Cs2AuH (space group R-3m) by r²SCAN => energy of formation -0.3 eV/atom
NaAgGa2O4 (space group R-3m), 1:1 superlattice by AM05 => energy of formation -1.4 eV/atom
ZnC4H4O4 (space group C2) by MACE-MPA-0 (machine-learned potential) => energy of formation -0.9 eV/atom
TiAu4Ag (space group C2/m) by GGA-PBEsol => energy of formation -0.2 eV/atom
Ca2ZnIn3 (space group Cm) by r²SCAN => energy of formation -0.5 eV/atom
Mg6LaHf (space group P4/mmm) by r²SCAN => energy of formation 0.0 eV/atom
ZrTi3Cu4 (space group P4mm) by HSE (remark: doubtful: it includes the strain energy of another functional's geometry) => energy of formation -0.1 eV/atom
W2TiMoSe8 (space group P3m1) by rVV10 => energy of formation -0.6 eV/atom